First-principles data

amorphous InGaZnO4 of low density (4.75 g/cm³), O atom (bonded to 2 In and 1 Ga; 3.37 Å from the defect) at an O vacancy holding one H (charge -1; as H on metal; the missing O was bonded to 2 In and 1 Zn; nearest metals In at 1.4 Å, In at 2.4 Å, Zn at 2.6 Å, Ga at 3.1 Å and In at 3.7 Å) by DFT-r2SCAN (remark: not checked against measurements; a learned potential made the glass; metals trap two of the electrons, and in HSE06 such forms are almost never as stable as charge +1; without the cell's charged background, about 0.2 eV higher per unit of positive charge; with the core hole its sign may differ) -> initial-state O 1s binding-energy shift (relative to its element's mean in the defect-free film) 0.03 eV, initial-state O 1s binding-energy shift (relative to the same atom without the defect) -0.48 eV
amorphous mixed oxide of indium, gallium and zinc in the atomic proportions 5:1:3, O atom (bonded to 1 In and 2 Ga; 2.95 Å from the defect) at an O vacancy holding one H (charge -1; as H on metal; the missing O was bonded to 2 In, 1 Ga and 1 Zn; nearest metals Ga at 2.0 Å, In at 2.2 Å, In at 2.2 Å, Zn at 2.3 Å and In at 3.4 Å) by DFT-r2SCAN (remark: not checked against measurements; a learned potential made the glass; it may ionize in a larger cell; metals trap two of the electrons, and in HSE06 such forms are almost never as stable as charge +1; without the cell's charged background, about 0.2 eV higher per unit of positive charge; with the core hole its sign may differ) -> initial-state O 1s binding-energy shift (relative to its element's mean in the defect-free film) 0.50 eV, initial-state O 1s binding-energy shift (relative to the same atom without the defect) -0.03 eV
amorphous In-Ga oxide (In:Ga = 1:5), O atom (bonded to 3 In and 1 Ga; 2.87 Å from the defect) at interstitial H (charge -1; as a hydroxyl; nearest metals Ga at 2.5 Å, In at 2.5 Å, Ga at 2.5 Å, Ga at 2.8 Å and In at 2.9 Å) by DFT-r2SCAN (remark: not checked against measurements; a learned potential made the glass; metals trap two of the electrons, and in HSE06 such forms are almost never as stable as charge +1; without the cell's charged background, about 0.2 eV higher per unit of positive charge; with the core hole its sign may differ) -> initial-state O 1s binding-energy shift (relative to its element's mean in the defect-free film) -0.03 eV, initial-state O 1s binding-energy shift (relative to the same atom without the defect) 0.06 eV